the zirconium manganese antimonide Zr5MnSb3 (P63/mcm, #193) was studied in DFT-HSE06, where its density of states within about 0.4 eV of the Fermi level equals 0.517 states/eV per atom, its spin polarisation near the Fermi level equals -3.98 % and its largest spin moment on one atom equals 4.257 μB.